{"formula": "Mg2SnGeO6", "sg": "R3", "case": "+2% biaxial strain in the (11-20) plane", "xc": "GGA-PBE", "strain energy per atom [meV atom⁻¹]": 7.523, "direction-averaged in-plane stress σip (positive for tension) [GPa]": 5.736}
{"formula": "ordered LiCl₀.₇₅Br₀.₂₅", "sg": "#65", "case": "-3% [100] uniaxial strain, lateral dimensions fixed", "xc": "revPBE", "strain energy per atom [meV atom⁻¹]": 3.149, "uniaxial stress (tension positive) [GPa]": -1.724}
{"formula": "ordered In₀.₅Ga₁.₅O₃", "sg": "#146", "case": "uniaxially strained by -0.75% along [0001]", "xc": "GGA-PBEsol", "strain energy per atom [meV atom⁻¹]": 0.488, "uniaxial stress (tension positive) [GPa]": -1.751}
{"formula": "PbBr2", "sg": "P42/mnm", "case": "+1% biaxial strain in the (001) plane, other dimensions held", "xc": "MACE-MPA-0+D3(BJ) (machine-learned potential)", "strain energy per atom [meV atom⁻¹]": 1.340, "direction-averaged in-plane stress σip (positive for tension) [GPa]": 0.548}